We ran PET-OMat-S (machine-learned potential) on Y4Sb3Se in Pmm2, #25 and found that its average volume per atom is 29.4 Å³/atom.